With r²SCAN+D4, we obtain for the (110) facet of orthorhombic ordered Mg₀.₅Cd₀.₅Te [Pmc2₁] (slab thickness = 11.9 Å) a CBM depth below vacuum of 3.49 eV. With DFT (r2SCAN), we obtain for the point defect Pb_Ga (4-fold site) in orthorhombic yttrium platinum gallium silicide Y₂Pt₄Ga₃Si [C222] (on 1 of 9 sublattice sites) a length of lattice vector a of 5.888 Å, a cell parameter along the b axis of 5.896 Å, a c lattice constant of 10.59 Å, a mean dopant-site bond length (CN = 4) of 2.650 Å and a change in cell volume per atom of 2.241 %. With HSE12s, we obtain for the point defect Cᵢ⁰ in tetragonal niobium vanadium silicide Nb₂VSi₂ [P4/mbm] (30-atom host supercell) a N(E) within ~0.4 eV of E_F of 0.464 states/eV per atom. With DFT (LDA), we obtain for the (10-10) surface of Rb2LiCrI6 [P-3m1] (13.6 Å film) a largest atomic spin magnetic moment of 2.944 Bohr magnetons. Calculations on a neutral Fe-on-Ga antisite (site 2 of 2) in Fe2GaAl [Pm-3m] (32-atom cell, from the pure elements) with DFT-PBEsol yield a formation enthalpy of 0.21 eV. With DFT (r2SCAN), we obtain for the (11-20) facet of rhombohedral ordered Hg₀.₅Mg₀.₅Te [R3m] (slab thickness = 9.2 Å) a CBM depth below vacuum of 3.98 eV. With DFT (r2SCAN), we obtain for the point defect Ge_S in černýite (copper cadmium tin sulfide) (on 1 of 16 sublattice sites) a length of lattice vector a of 5.572 Å, a c lattice constant of 11.02 Å, a mean dopant-site bond length (CN = 4) of 2.511 Å and a change in cell volume per atom of 0.913 %. With r²SCAN+D3(BJ), we obtain for the (0001) facet of hexagonal Rh-Zn-Ga compound RhZn₂Ga [P6₃/mmc] (slab thickness = 4.0 Å) (remark: doubtful) a workfunction of 4.09 eV. Calculations on a neutral Ta vacancy (6-fold site) in Ta3InB2 [P63/mmc] (36-atom cell, from the pure elements) with MS-B86bl (remark: doubtful: it includes the strain energy of another functional's geometry) yield a formation enthalpy of 7.70 eV. With hybrid DFT (HSE06), we obtain for a freestanding sheet of ordered BiSbS₁.₅Te₁.₅ an ionization energy of 5.67 eV. Calculations on the point defect P_Se (3-fold site) in rhombohedral lanthanum rhodium selenide LaRh₆Se₈ [R-3] (on 1 of 16 sublattice sites) with hybrid DFT (HSE06) (remark: doubtful: it includes the strain energy of another functional's geometry) yield a substitution energy E_sub of 0.27 eV. Calculations on the (11-20) facet of hexagonal Be-Hf compound Be₂Hf [P6/mmm] (slab thickness = 11.3 Å) with PET-OMAD-S (machine-learned potential) yield a surface energy per unit area of 2.42 J m⁻². Calculations on orthorhombic Ca-Rh-Zn compound CaRhZn [Pnma] with DFT-PBEsol yield a formation energy of -0.40 eV per atom. With HISS, we obtain for the (001) facet of monoclinic Sc₂NO [C2/c] (slab thickness = 6.7 Å) a calculated energy gap of 0.00 eV. With DFT (r2SCAN), we obtain for the point defect v_Al⁰ (next to 3 As and 1 P) in monoclinic Ga₃Al₃P₄As₂ [Cm] (36-site supercell, all Δμ = 0 relative to the elemental phases) a formation enthalpy of 4.59 eV. With DFT-PBEsol, we obtain for a (110) slab of Ti-Ru-Rh-Zn compound TiRuRhZn (thickness of about 9 Å, with substitution of the outermost Rh by Ag) a calculated energy gap of 0.00 eV.